First-principles data

intermediate of HO2⁻-mediated oxidation of the Si–Si bond of Si(SiH3)(OH)2–SiH3, a cluster model of silicon, in water, 4 further explicit waters, etchant at 1 mol/L, multistep oxidation; at this point: adduct by B3LYP-D4/C-PCM -> r(Si–Si_leaving) 2.441 Å
gas-phase addition Mo((CH3)3CN)2Cl2 + Si2H6 → Mo(SiH3NC(CH3)3)((CH3)3CN)(SiH3)Cl2 by ωB97X-D3(BJ) -> length of the broken Si–Si bond at the product geometry 4.00 Å, MBO(Si···Si) in the product, broken bond 0.00, distance between the newly bonded Mo and Si atoms in the product 2.52 Å, Mayer bond order of the product's new molybdenum–silicon bond 0.92, distance between the newly bonded Si and N atoms in the product 1.76 Å, Mayer bond order of the product's new silicon–nitrogen bond 0.91
the second transition state in the aqueous cleavage of the Si-Si bond of SiH-Si at a corner of a ten-atom cage cut from silicon and capped with H, as on a (111) face (a cluster model of silicon) by F⁻ with NH4⁺, 3 further explicit waters, etchant at 1 mol/L, its parts already together, direct path with no adduct; at this point: Si-O forms and H transfer by B3LYP-D4/C-PCM -> r(Si–Si_leaving) 4.327 Å, magnitude of the imaginary wavenumber 851 cm^-1, length of the partially formed Si-O bond 2.036 Å, entering group–reaction centre–leaving group angle 41 deg
second transition state in the aqueous cleavage of the Si-Si bond of Si(OH)2-Si on an edge of a ten-atom cage cut from silicon and capped with H, as on a (100) face (a cluster model of silicon) by OH⁻ with N(CH3)4⁺, 3 further explicit waters, etchant at 1 mol/L, its parts already together, associative path; at this point: Si-Si breaks by B3LYP-D4/C-PCM -> r(Si–Si_leaving) 2.724 Å, magnitude of the imaginary wavenumber 118 cm^-1
first transition state in the aqueous cleavage of the Si-Si bond of SiH(OH)-SiH2 in the ring SiH(OH)(SiH2)4 (a cluster model of amorphous silicon) by OH⁻, 3 further explicit waters, etchant at 1 mol/L, associative path; at this point: Si-O forms and H transfer by B3LYP-D4/C-PCM -> r(Si–Si_leaving) 2.355 Å, magnitude of the imaginary wavenumber 730 cm^-1, length of the partially formed Si-O bond 2.740 Å, entering group–reaction centre–leaving group angle 73 deg
the second intermediate in the aqueous cleavage of the Si-Si bond of SiH(SiH3)2-SiH3 (a cluster model of silicon) by OH⁻, 6 further explicit waters, etchant at 1 mol/L, associative path; at this point: with the bond broken and a new group on the center by B3LYP-D4/C-PCM -> r(Si–Si_leaving) 4.182 Å, Si-O bond length (entering group) 1.670 Å, angle subtended at the central atom by the added group and the leaving group 43 deg